Calculated properties

* Ta at the Σ9 symmetric tilt grain boundary with [1-10] tilt axis and (221) habit plane in fcc Rh, solute coverage of one atom per 0.87 nm²: RPBE (remark: the same calculation in r2SCAN missed its lab check) segregation energy at the most stable site, relative to a substitutional site in bulk Rh (negative = favorable segregation) -0.19 eV